orthorhombic molybdenum hemicarbide [Pbcn], In atom occupying a C lattice site
functional: r2SCAN
remark: not checked against measurements
solution energy (against bulk In and diamond): 7.67 eV

hexagonal molybdenum monocarbide [P-6m2], Be diffusion via vacancies, replacing carbon, with a carbon-site vacancy as its partner
functional: PBEsol on r²SCAN geometries
remark: not checked against measurements
solute-vacancy binding energy (positive if they attract): 0.37 eV